First-principles data

| Formula | Symmetry | Functional | Incompressibility [GPa] |
|---|---|---|---|
| Cd1 K1 Se4 Sn1 Tl1 | I222 | r²SCAN | 25 |
| Ag1 Al8 Ni6 Rh1 | Cmmm | PET-OMat-S (machine-learned potential) | 153 |
| RuSn8 | P-62m | PET-OMat-S (machine-learned potential) | 46 |
| Sb3AsS3 | P21/m | GGA-PBEsol | 29 |